Compound & Symmetry & Functional & Remark & E_f [eV per atom] \\
\hline
BaSrSbCl & R3m & r2SCAN+rVV10+SOC & - & -1.88 \\
orthorhombic Al3PtIr2 & Cmmm, No. 65 & r2SCAN & - & -1.01 \\
orthorhombic MoNbSe4 & Pmma, No. 51 & LDA & doubtful: it includes the strain energy of another functional's geometry & -0.80 \\
monoclinic SnWZrS6 & Cm, No. 8 & PET-MAD-S 1.6 (machine-learned potential) & doubtful: it includes the strain energy of another functional's geometry & -0.93 \\
tetragonal SnCaSr2O & P4/mmm, No. 123 & HSE06 & - & -1.59 \\
monoclinic Cu4PbCaO6 & P21/m, No. 11 & PBEsol & - & -1.04 \\
monoclinic MoLi2Na2O4 & C2/m, No. 12 & PBEsol & - & -1.77 \\
tetragonal Be3Cd2O5 & I-4m2, No. 119 & MS0 & doubtful: it includes the strain energy of another functional's geometry & -1.98 \\
rhombohedral TaZrHfSe6 & R3, No. 146 & PBEsol & doubtful: it includes the strain energy of another functional's geometry & -1.14 \\
rhombohedral CaSbS3 & R-3, No. 148 & rev-vdW-DF2 & - & -0.92 \\
orthorhombic AlAgS2 & Ama2, No. 40 & HSE06 & - & -0.78 \\
trigonal Sn2Pb3MgTe6 & P3m1, No. 156 & HSE06 & - & -0.47 \\